First-principles data

gas-phase dissociative electron attachment e⁻ + ZnEt(iPr) → Zn(iPr) + C2H5⁻ by r2SCAN-D4//ωB97X-D3(BJ) (remark: not checked against measurements) => 0 K thermochemical threshold energy 2.91 eV
gas-phase ion-pair dissociation e⁻ + SbOF2 → SbOF⁺ + F⁻ + e⁻ by ωB97M-V//ωB97X-D3(BJ) (remark: not checked against measurements) => 0 K thermochemical threshold energy 10.01 eV
TaF4 + Cl⁻ channel of DEA to gaseous TaF4Cl by r2SCAN-D4//ωB97X-D3(BJ) (remark: not checked against measurements) => 0 K thermochemical threshold energy 0.82 eV
POF + O⁻ channel of DEA to gaseous PO2F by CCSD(T)//ωB97X-D3(BJ) (remark: not checked against measurements) => 0 K thermochemical threshold energy 3.27 eV
gas-phase dissociative ionization e⁻ + SnEt2 → SnEt + C2H5⁺ + 2 e⁻ by PBE0-D3(BJ)//ωB97X-D3(BJ) (remark: not checked against measurements) => 0 K thermochemical threshold energy 10.24 eV
dissociative electron ionisation of an isolated YO(OH) molecule giving neutral Y(OH), O⁺ and 2 outgoing electrons by CCSD(T)//ωB97X-D3(BJ) (remark: not checked against measurements) => 0 K thermochemical threshold energy 19.47 eV
gas-phase dissociative ionization e⁻ + ZnMe(SiMe3) → Zn(SiMe3) + CH3⁺ + 2 e⁻ by r2SCAN-D4//ωB97X-D3(BJ) (remark: not checked against measurements) => 0 K thermochemical threshold energy 12.91 eV
dissociative electron ionisation of an isolated SeBr4 molecule giving neutral SeBr3, Br⁺ and 2 outgoing electrons by r2SCAN-D4//ωB97X-D3(BJ) (remark: not checked against measurements) => 0 K thermochemical threshold energy 13.09 eV
gas-phase dissociative electron attachment e⁻ + TeHPh → TePh⁻ + H by r2SCAN-D4//ωB97X-D3(BJ) (remark: not checked against measurements) => 0 K thermochemical threshold energy 0.50 eV
electron-induced heterolytic dissociation Co(CO)2(NO)(PH3) → Co(CO)(NO)(PH3)⁻ + CO⁺ in the gas phase by PBE0-D3(BJ)//ωB97X-D3(BJ) (remark: not checked against measurements) => 0 K thermochemical threshold energy 14.38 eV
gas-phase dissociative ionization e⁻ + YCl3(SMe2) → YCl3⁺ + Me2S + 2 e⁻ by B2GP-PLYP-D3(BJ)//ωB97X-D3(BJ) (remark: not checked against measurements) => 0 K thermochemical threshold energy 12.00 eV
FeF2 + O⁻ channel of DEA to gaseous FeOF2 by CCSD(T)//ωB97X-D3(BJ) (remark: not checked against measurements; some of this molecule's thresholds have a large triples correction) => 0 K thermochemical threshold energy 0.99 eV
gas-phase ion-pair dissociation e⁻ + IrOCl3 → IrCl3⁺ + O⁻ + e⁻ by B2GP-PLYP-D3(BJ)//ωB97X-D3(BJ) (remark: not checked against measurements; a ground state's spin is unsure) => 0 K thermochemical threshold energy 12.13 eV
HONO + O⁻ channel of DEA to gaseous HNO3, parent molecule: nitric acid by PBE0-D3(BJ)//ωB97X-D3(BJ) (remark: not checked against measurements) => 0 K thermochemical threshold energy 1.98 eV
gas-phase dissociative ionization e⁻ + Hf(NMe2)3 → Hf(NMe2)2⁺ + NMe2 + 2 e⁻ by B2GP-PLYP-D3(BJ)//ωB97X-D3(BJ) (remark: not checked against measurements) => 0 K thermochemical threshold energy 9.51 eV
gas-phase ion-pair dissociation e⁻ + MgF2 → MgF⁺ + F⁻ + e⁻ by CCSD(T)//ωB97X-D3(BJ) (remark: not checked against measurements) => 0 K thermochemical threshold energy 10.50 eV